[r²SCAN] amorphous InGaZnO4 of low density (5.24 g/cm³), O atom (bonded to 1 In and 2 Ga; 3.25 Å from the defect) at interstitial H (charge +1; as a hydroxyl; nearest metals Ga at 2.3 Å, Zn at 2.6 Å, Zn at 2.8 Å, Ga at 3.3 Å and In at 3.5 Å) (remark: such values missed their lab check; a learned potential made the glass): quadrupole coupling C_Q of ¹⁷O = 4.45 MHz, field-gradient asymmetry η = 0.54